Calculated properties

At the r2SCAN level, the (Bi_Si–B_Si) defect complex in diamond cubic Si (space group No. 227) (charge 0, C3v symmetry, atom: the defect's B, with 3 Si and 1 Bi as neighbours) shows an Einstein frequency along the stiffest axis (all other atoms fixed) of 595 cm⁻¹, a ν̃_E (intermediate-stiffness axis, all other atoms fixed) of 594 cm⁻¹ and an Einstein-oscillator wavenumber ν̃_E for one atom vibrating along its axis of smallest force constant in an otherwise rigid lattice of 469 cm⁻¹.